Calculated properties

At the DFT (LDA) level, AuKO (space group P63/mmc) (remark: doubtful: it includes the strain energy of another functional's geometry) shows a formation energy from the elements of -0.55 eV per atom.
According to DFT-PBEsol, GaV6Ge (space group Pm-3) (under biaxial strain of +1% in the (001) plane) has a mean atomic volume of 13.3 Å³/atom.
At the DFT-PBEsol level, VBiSi2S2 (space group P4mm) (using the ScVSi2S2 cell parameters) shows a N(E) within ~0.2 eV of EF of 0.525 states/eV per atom.
At the optB88-vdW level, Sn2Ge2SSe3 (space group Pm) (remark: doubtful: it includes the strain energy of another functional's geometry) shows a formation energy from the elements of -0.39 eV per atom.
According to PET-OMAD-S (machine-learned potential), MoWGe2Si2 (space group Amm2) has a mean atomic volume of 14.1 Å³/atom.
As measured, unstrained CdTeMoO6 (tetragonal, P-421m) has a band gap of 3.59 eV. At the HSE06@PBE level, CdTeMoO6 (space group P-421m) (under biaxial strain of +2.4% in the (001) plane) (remark: doubtful: the step to a band edge, which was taken from another method's bands, may not hold here) shows a calculated VBM–CBM gap of 4.61 eV.
According to DFT-PBEsol, LuScO3 (space group P21/m) has a mean atomic volume of 11.8 Å³/atom.
At the PET-OMat-S (machine-learned potential) level, TaBGe2 (space group R3m) shows a formation energy from the elements of 0.50 eV per atom.
At the DFT-PBEsol level, WTaCO (space group P3m1) shows a mean atomic volume of 12.5 Å³/atom.
At the SevenNet-0 (machine-learned potential) level, Zn2HfSr (space group P4/mmm) shows a mean atomic volume of 23.2 Å³/atom.
At the SevenNet-l3i5 (machine-learned potential) level, Cu2Ag3Cl5 (space group C2/m) (under biaxial strain of -3% in the (010) plane) shows a mean atomic volume of 23.2 Å³/atom.
According to MACE-MPA-0 (machine-learned potential), cubic barium fluoride (space group Fm-3m) (under biaxial strain of -3% in the (110) plane) has a lowest Γ-point phonon frequency excluding acoustic modes (imaginary reported as negative) of 159.0 cm^-1.
In experiments on unstrained ZnSe0.5Te0.5 (alloy, F-43m), the band gap is 2.3 eV. According to GLLB-SC, Zn2SeTe (space group P3m1) (+2% biaxial strain in the (10-10) plane) has a calculated direct gap Eg,dir of 0.705 eV.
At the GFN1-xTB (tight binding) level, Sn3Si (space group P-4m2) shows a mean atomic volume of 30.6 Å³/atom.
At the DFT-PBEsol level, Mn4Na4PAs3 (space group Pmm2) (FM ordering) shows a N(E) within ~0.4 eV of EF of 0.588 states/eV per atom, a spin polarization near the Fermi level of -12.75 % and a largest local magnetic moment (spin contribution) of 1.702 μ_B.
At the DFT-PBEsol level, PTaO4 (space group Cmmm) shows a crystal density of 8.082 g/cc, a mean NN distance of 1.765 Å, a lattice parameter a of 6.480 Å, a lattice constant b of 6.552 Å, a c lattice constant of 2.671 Å and an average Ta-site bond length (6 nearest neighbors) of 2.092 Å.